Calculated properties

- bcc Mo(110) / one sheet of 2H-MoS2 / bcc Mo(110) junction, listed from the bottom up, matched at 6:5:6 surface cells, strained by up to 1.5%, each crystal's close-packed rows turned from the last one's by 19° then 19°, taking the sheet's zigzag rows: LAK + Landauer transport (remark: the same calculation in r2SCAN missed its lab check on sharp joins of pure metals; an idealized interface) Sharvin-corrected specific resistance 2.44 fΩ m², mean probability of electron backscattering at the interface 72.8 %, area-normalized Landauer conductance 0.2981 ×10¹⁵ S/m²